DFT results

crystal	symmetry	system	functional	remark	result
monoclinic Ba3RhAs3 (barium rhodium arsenide)	No. 12	-	r2SCAN meta-GGA	-	enthalpy of formation -1.04 eV per atom
tetragonal Ni-Pt compound Ni3Pt4	No. 139	-	r2SCAN meta-GGA	-	net magnetization 0.61 μ_B/atom
triclinic GdRuO4 (gadolinium ruthenium oxide)	No. 2	-	r2SCAN meta-GGA	-	bulk modulus B0 165 GPa
Ta3N4	Cmmm	-	r2SCAN meta-GGA	-	calculated density 12.39 g/cm3; energy relative to the most stable decomposition products 150 meV/atom; atomization energy per atom 7.31 eV per atom; density of states at the Fermi level 0.30 per eV per atom
hexagonal beryllium phosphide	No. 186	-	r2SCAN meta-GGA	-	cell volume per atom 13.2 Å³/atom
monoclinic BaZrSnO5 (barium zirconium tin oxide)	No. 12	-	r2SCAN meta-GGA	-	net magnetization 0.00 μ_B/atom
CrRuO4	Cmmm	-	r²SCANh	-	cell volume per atom 10.1 Å³/atom
orthorhombic CsSb2Cl7	No. 62	-	HSE06 hybrid DFT	-	calculated E_gap 4.34 eV
orthorhombic scandium thiophosphate	No. 52	-	HSE06 hybrid DFT	-	calculated smallest direct gap 3.10 eV
cubic Mn7V8LiK16H48	No. 225	(100) facet	r²SCAN+rVV10	-	E_surf 0.59 J/m²
tetragonal Hf-V-Au compound Hf2VAu	No. 129	-	r2SCAN meta-GGA	-	calculated density 13.48 g/cm3; energy relative to the most stable decomposition products 23 meV/atom; atomization energy per atom 5.53 eV per atom; density of states at the Fermi level 0.49 per eV per atom
orthorhombic Cu2Hg2SnSe5 (copper mercury tin selenide)	No. 18	-	r²SCAN+rVV10	-	calculated density 6.89 g/cm3; energy relative to the most stable decomposition products 13 meV/atom; atomization energy per atom 2.97 eV per atom; density of states at the Fermi level 0.01 per eV per atom
W4Fe2Ge	P4/nmm	-	r2SCAN meta-GGA	the magnetic order is undecided	net magnetization 0.74 μ_B/atom
YCo2NiZn2	Cmmm	(100) surface	r2SCAN meta-GGA	-	E_surf 1.60 J/m²
tetragonal Al2GeS	No. 122	-	HSEsol	-	calculated smallest direct gap 2.05 eV; calculated band gap with SOC 1.66 eV; calculated density 3.06 g/cm3; energy relative to the most stable decomposition products 52 meV/atom
rhombohedral Pb4Sr12Po3Te13	No. 160	no spin	r²SCAN+rVV10	-	calculated density 5.83 g/cm3; atomization energy per atom 3.94 eV per atom